Compound & Symmetry & Case & Theory & Remark & Result \\
\hline
bixbyite In$_2$O$_3$ & Ia$\bar{3}$ & Os$_{In}$ center, on the In site with 6 O neighbours at a mean 2.18 Å, net spin 2 μB at charge +3 and 3 μB at charge +2, in a metastable form at charge +3 & HSE06 + one-dimensional multiphonon theory & the carrier changes its orbital on the way; other routes probably dominate; such values missed their lab check badly, and real capture can be far faster & direct multiphonon electron capture cross-section at 300 K, charge state +3 1.1e-19 cm²; direct multiphonon electron capture cross-section at 150 K, charge state +3 1.9e-20 cm²; direct multiphonon electron capture cross-section at 450 K, charge state +3 7.2e-19 cm²; C$_n$ (300 K, direct multiphonon capture, defect charge q = +3 before capture) 2.7e-12 cm³/s; thermal activation energy of σ$_n$ near 300 K, electron capture at q = +3 0.11 eV \\
HfZrO4 & Pc & F on O's site next to interstitial H, on the O site with 1 Hf + 2 Zr neighbours at a mean 2.11 Å, net spin 0 μB at charge 0 and 1 μB at charge -1 & r2SCAN + one-dimensional multiphonon theory with HSE06 coupling & one charge is never the lowest (negative U); from an extrapolated curve; such values missed their lab check badly, and real capture can be far faster & direct multiphonon electron capture cross-section at 300 K, charge state 0 1.3e-16 cm² \\
Si-I & - & Au$_{Si}$-C$_{i}$, net spin 0 μB at charge -1 and 1 μB at charge -2 & DD-r2SCAN + one-dimensional multiphonon theory with HSE06 coupling & the same atoms are lower as another defect; the spin is unsure; may be a broken-symmetry spin state; such values missed their lab check badly, and real capture can be far faster & direct multiphonon electron capture cross-section at 300 K, charge state -1 4.1e-17 cm² \\